Calculated properties

Within r2SCAN, a substitutional S impurity at the Br site (site 2 of 2) in Cs4HClBr2 in P2/m (1 in 8) is found to have a ΔE_sub of 3.06 eV.